First-principles data

Compound	Symmetry	Case	Method	Remark	Average partial charge from Bader analysis of 3 oxygen atoms 3.3 Å away from the defect center [e]	Bader partial charge q on one oxygen atom lying 3.4 Å from the defect center [e]	Average partial charge from Bader analysis of 2 silicon atoms 3.6 Å away from the defect center [e]
α-quartz SiO2	P3221	S on O's site, charge +2	r2SCAN	metastable, as the same atoms form a lower defect	-1.61	-1.61	3.21